Calculated properties

Calculations on Au3Co2NiO6 (C2/m) with GAM (remark: not the ground state; doubtful: it includes the strain energy of another functional's geometry) yield a ΔH_mix relative to AuCoO2 (R-3m) and AuNiO2 (R-3m) of 10.34 meV atom⁻¹.
With PBEsol, we obtain for Au3CoNi2O6 (C2/m) (remark: not the ground state; doubtful: the cell and its end members may not have kept one structure) a ΔH_mix relative to AuCoO2 (R-3m) and AuNiO2 (R-3m) of -0.621 meV atom⁻¹.